Computed values

Mg5ZnTe6 [No. 162] was studied in LDA (VWN), where its theoretical bandgap equals 0.00 eV. Within HSE06, YSc3Al4Si4 [No. 8] is found to have a heat of formation of -0.64 eV atom⁻¹. MgTe [No. 166] (uniaxial [11-20] strain of +2%, laterally clamped) was studied in rVV10 (remark: without LO-TO splitting), where its maximum zone-center phonon frequency (no LO-TO splitting) equals 237 cm⁻¹. GeSe2 [No. 152] was studied in PBEsol, where its volume equals 26.1 Å3/atom. AlPt2Zn2Ga2 [No. 166] was studied in PBEsol, where its lowest optical-branch frequency at the BZ center (negative for an imaginary mode) equals 16.00 cm⁻¹. PtAgCuAl [No. 131] was studied in SevenNet-0 (machine-learned potential), where its elastic constant C44 equals 46.85 GPa, its Hill-averaged Poisson ratio equals 0.401, its aggregate compressional wave velocity V_P equals 4.140 km s⁻¹, its polycrystalline shear wave velocity equals 1.685 km s⁻¹ and its elastic-constant Debye temperature T_D equals 232.6 K. Ti4MoWAl6 [No. 12] was studied in r²SCAN, where its lowest optical-branch frequency at the BZ center (negative for an imaginary mode) equals 119.7 cm⁻¹. Yb2Ag3RuSi4 [C222] was studied in r²SCAN, where its heat of formation equals -0.43 eV atom⁻¹. Within PBEsol, LaAgO2 [P63/mmc] is found to have a volume of 18.9 Å3/atom. TiSe3 [P21/m] was studied in r2SCAN+D3(BJ), where its heat of formation equals -0.97 eV atom⁻¹. Within LDA, Fe3GaSn2 [P6/mmm] is found to have a maximum local spin moment of 1.836 Bohr magnetons. Within HISS+SOC, In2Ga2AlSb5 [R3m] is found to have a theoretical bandgap of 0.27 eV.